Formula & Case & Functional & Remark & d_avg of the bonds involved in the stretching mode [Å] & Cartesian IFC between the bonded atoms in the bond direction [eV/Å²] \\
\hline
β-Si3N4(0001) surface terminated with 6.0 NH2 and 6.0 NH per nm² & band of the antisymmetric C-H stretch of CH3 bonded to C (6 modes per cell) at the reacting site after the step N-H* + Hf(NEtMe)4 → N-Hf(NEtMe)3* + HNEtMe, 1.5 nm² cell & r²SCAN+rVV10 & the product may have lower forms & 1.094 & 29.6 \\